First-principles data

With HSE06 hybrid DFT, we obtain for orthorhombic ordered Cu2Si0.5Ge0.5 in Imma, orthorhombic (remark: doubtful: it includes the strain energy of another functional's geometry) an energy relative to the composition-weighted average of Cu2Ge and Cu2Si in their P4/nmm forms of 4.819 meV atom⁻¹.